First-principles data

hydrogen-terminated silicon (111) surface (one H per topmost atom) after replacing 7.8 hydrogen atoms per square nanometer with iodine, recoil ejection of SiI from the surface, recoil group: whole SiI, direction: outward normal, Si-Si bonds to surface: 3, depth of group's Si below highest atom: 2.45 Å, cell: 1.15 nm², temperature: 0 K by r²SCAN+rVV10 on r²SCAN geometries (remark: the same calculation in r2SCAN missed its lab check on differences between elements' cohesive energies) → unrelaxed removal energy of neutral SiI (all atoms fixed) 6.05 eV
(100) face of Si0.5Ge0.5, 2×1 reconstructed and covered with one hydrogen per dimer atom, after gaining 3.3 HF units per square nanometer, recoil ejection of GeHSiF3 from the surface, recoil group: whole GeHSiF3, direction: outward normal, Ge-Ge bonds to surface: 2, depth of group's Ge below highest atom: 3.13 Å, cell: 1.22 nm², temperature: 0 K by RPBE on r²SCAN geometries (remark: not checked against measurements) → unrelaxed removal energy of neutral GeHSiF3 (all atoms fixed) 3.21 eV